Simulation summary

compound & case & theory & remark & log10 k at 100 °C (high-pressure limit, k in cm³ molecule⁻¹ s⁻¹) & log10 k at 200 °C (high-pressure limit, k in cm³ molecule⁻¹ s⁻¹) & log10 k at 300 °C (high-pressure limit, k in cm³ molecule⁻¹ s⁻¹) & log10 k at 400 °C (high-pressure limit, k in cm³ molecule⁻¹ s⁻¹) \\
\hline
gas-phase protolysis Ru(C2H5)Cp(CO)2 + CH3OH → Ru(C2H5)(CH3O)(CO)2 + CpH & - & transition-state theory with Eckart tunneling on PW6B95-D3(BJ)//ωB97X-D3(BJ) & the same calculation in ωB97M-V missed its lab check on rates; part of the path wasn't followed, so the barrier may be higher & -34.9 & -30.7 & -27.9 & -25.9 \\
gas-phase silylation Al(CH3CH(CH3)O)(CH3)2 + SiH4 → Al(SiH3)(CH3)2 + CH3CH(CH3)OH & - & transition-state theory with Eckart tunneling on PBE0-D3(BJ)//ωB97X-D3(BJ) & not checked against measurements & -27.9 & -24.8 & -22.8 & -21.3 \\
gas-phase reaction CH3CH2SH + Si(O)(OSiH3)3 → CH2CH2SH + Si(OH)(OSiH3)3 & second reactant: a molecular model of a non-bridging oxygen, which is an Si-O radical; surface modeled: silica & transition-state theory with Eckart tunneling on PW6B95-D3(BJ)//ωB97X-D3(BJ) & not checked against measurements; overstated, as the saddle lies below the reactants & -13.8 & -14.5 & -14.8 & -15.1 \\
bimolecular gas-phase abstraction step O + SiH(CH$_{3}$)$_{3}$ → SiH(CH$_{2}$)(CH$_{3}$)$_{2}$ + OH & - & transition-state theory with Eckart tunneling on ωB97M-V//ωB97X-D3(BJ) & - & -13.9 & -13.5 & -13.2 & -12.9 \\
gas-phase oxidative addition Ru(tmm)(CO)2 + CH3CH2I → Ru(C2H5)(tmm)I(CO)2 & tmm: trimethylenemethane & transition-state theory with Eckart tunneling on PBE0-D3(BJ)//ωB97X-D3(BJ) & the same calculation in ωB97M-V missed its lab check on rates; may be far slower at low pressure; backside and radical paths weren't searched & -23.1 & -21.5 & -20.4 & -19.6 \\
gas-phase addition pathway from MoOCl$_{4}$ + HCl to Mo(OH)Cl$_{5}$ & - & transition-state theory with Eckart tunneling on PW6B95-D3(BJ)//ωB97X-D3(BJ) & not checked against measurements; may be far slower at low pressure & -27.8 & -24.7 & -22.7 & -21.3 \\
gas-phase formation of Ti(SiH3)I3 and SiH3I from TiI4 and Si2H6 by silylation & - & transition-state theory with Eckart tunneling on PBE0-D3(BJ)//ωB97X-D3(BJ) & not checked against measurements & -33.7 & -29.6 & -26.9 & -24.9 \\
the gas-phase protolysis Ru(C2H5)Cp(CO)2 + HN(CH3)2 → Ru(N(CH3)2)Cp(CO)2 + C2H6 & - & transition-state theory with Eckart tunneling on PW6B95-D3(BJ)//ωB97X-D3(BJ) & the same calculation in ωB97M-V missed its lab check on rates & -45.7 & -39.5 & -35.2 & -32.2 \\
gas-phase abstraction Rh(Me-amd)(CO)2 + H → Rh(CH3NC(CH3)NCH2)(CO)2 + H2 & Me-amd: N,N'-dimethylacetamidinate & transition-state theory with Eckart tunneling on ωB97M-V//ωB97X-D3(BJ) & not checked against measurements & -12.9 & -12.5 & -12.2 & -11.9 \\
gas-phase reaction CH3C(O)OH + cyclo[NHSiH2NHSiH2] → CH3C(O)OSiH2NHSiH2NH2 & second reactant: a molecular model of a silazane ring of two Si; surface modeled: silicon nitride & transition-state theory with Eckart tunneling on CCSD(T)//ωB97X-D3(BJ) & not checked against measurements; a structure keeps a stray imaginary mode; overstated, as the saddle lies below the reactants & -12.6 & -13.1 & -13.4 & -13.6 \\
protonolysis reaction RhCl(CO)$_{2}$(g) + N$_{2}$H$_{4}$(g) → Rh(NH$_{2}$NH)(CO)$_{2}$(g) + HCl(g) & - & transition-state theory with Eckart tunneling on ωB97M-V//ωB97X-D3(BJ) & this method missed its lab check on rates; overstated, as the saddle lies below the reactants; the pair may be trapped as a complex & -10.3 & -10.6 & -11.3 & -11.9 \\
vapor-phase ligand metathesis of AlH(CH$_{3}$)$_{2}$ with SiH$_{2}$Cl$_{2}$ giving AlH$_{2}$(CH$_{3}$) and SiHCl$_{2}$CH$_{3}$ & - & transition-state theory with Eckart tunneling on ωB97M-V//ωB97X-D3(BJ) & not checked against measurements & -25.7 & -23.5 & -22.1 & -21.0 \\
vapor-phase ligand metathesis of GeCl$_{4}$ with SiH$_{3}$N(CH$_{3}$)$_{2}$ giving GeCl$_{3}$N(CH$_{3}$)$_{2}$ and SiH$_{3}$Cl & - & transition-state theory with Eckart tunneling on CCSD(T)//ωB97X-D3(BJ) & not checked against measurements; part of the path wasn't followed, so the barrier may be higher; its basis overbinds saddles with such heavy atoms, so the barrier is probably too low & -23.9 & -22.2 & -21.1 & -20.3 \\
gas-phase reaction Si(CH3)2(N(CH3)2)2 + cyclo[OSiH2OSiH2OSiH2] → Si(CH3)2(N(CH3)2)(OSiH2OSiH2OSiH2N(CH3)2) & second reactant: a molecular model of a siloxane ring of three Si; surface modeled: silica & transition-state theory with Eckart tunneling on PW6B95-D3(BJ)//ωB97X-D3(BJ) & not checked against measurements & -25.3 & -23.6 & -22.5 & -21.7 \\
the gas-phase protolysis SiCl(CH3)3 + HCl → SiCl2(CH3)2 + CH4 & - & transition-state theory with Eckart tunneling on r2SCAN-D4//ωB97X-D3(BJ) & the same calculation in ωB97M-V missed its lab check on rates & -32.8 & -28.7 & -26.0 & -24.0 \\
gas-phase oxidative addition MoCp(CO)(NO) + HCl → MoHCpCl(CO)(NO) & - & transition-state theory with Eckart tunneling on r2SCAN-D4//ωB97X-D3(BJ) (ωB97X-V for some structures) & the same calculation in ωB97M-V missed its lab check on rates; in ωB97M-V at 300 °C it's limited by collisions, so only an upper bound; overstated, as the saddle lies below the reactants; may be far slower at low pressure & -9.4 & -9.4 & -9.3 & -9.3 \\
gas-phase abstraction Rh(EtCp)(chd) + H → Rh(cyclo[C(CH2CH2)CHCHCHCH])(chd) + H2 & chd: 1,3-cyclohexadiene & transition-state theory with Eckart tunneling on PBE0-D3(BJ)//ωB97X-D3(BJ) & not checked against measurements; the pair may be trapped as a complex & -14.5 & -13.8 & -13.2 & -12.9 \\
gas-phase silylation reaction TaF$_{5}$ + SiHCl$_{3}$ → Ta(SiCl$_{3}$)F$_{4}$ + HF & - & transition-state theory with Eckart tunneling on r2SCAN-D4//ωB97X-D3(BJ) & not checked against measurements & -37.8 & -33.0 & -29.8 & -27.5 \\
Ir(acac)(CO) + CH$_{3}$OH → IrH(CH$_{3}$O)(acac)(CO) (oxidative addition, gas phase) & acac: acetylacetonate & transition-state theory with Eckart tunneling on ωB97M-V//ωB97X-D3(BJ) & this method missed its lab check on rates; overstated, as the saddle lies below the reactants; may be far slower at low pressure & -9.5 & -10.1 & -10.8 & -11.3 \\
the gas-phase ligand exchange WO2Cl2 + Si2H6 → WH(O)2Cl + SiH3SiH2Cl & - & transition-state theory with Eckart tunneling on PBE0-D3(BJ)//ωB97X-D3(BJ) & not checked against measurements & -27.9 & -25.1 & -23.2 & -21.9 \\
vapor-phase ligand metathesis of MoO$_{2}$F$_{2}$ with AlH$_{3}$ giving MoH(O)$_{2}$F and AlH$_{2}$F & - & transition-state theory with Eckart tunneling on r2SCAN-D4//ωB97X-D3(BJ) & not checked against measurements; in ωB97M-V at 300 °C it's limited by collisions, so only an upper bound; overstated, as the saddle lies below the reactants; the pair may be trapped as a complex; a second search found a slower path, over a saddle & -9.4 & -9.3 & -9.3 & -9.2 \\
protonolysis reaction NbI$_{5}$(g) + N$_{2}$H$_{4}$(g) → Nb(NH$_{2}$NH)I$_{4}$(g) + HI(g) & - & transition-state theory with Eckart tunneling on ωB97M-V//ωB97X-D3(BJ) & this method missed its lab check on rates; overstated, as the saddle lies below the reactants & -9.5 & -10.4 & -11.3 & -11.9 \\
vapor-phase ligand metathesis of BCl$_{3}$ with AlI$_{3}$ giving BCl$_{2}$I and AlClI$_{2}$ & - & transition-state theory with Eckart tunneling on r2SCAN-D4//ωB97X-D3(BJ) & not checked against measurements; overstated, as the saddle lies below the reactants & -14.5 & -14.6 & -14.6 & -14.6 \\
the gas-phase abstraction Ru(cymene)(tmm) + H → Ru(cyclo[C(C(CH3)2)CHCHC(CH3)CHCH])(tmm) + H2 & cymene: p-cymene, tmm: trimethylenemethane & transition-state theory with Eckart tunneling on PBE0-D3(BJ)//ωB97X-D3(BJ) & not checked against measurements & -11.2 & -11.1 & -11.0 & -10.9 \\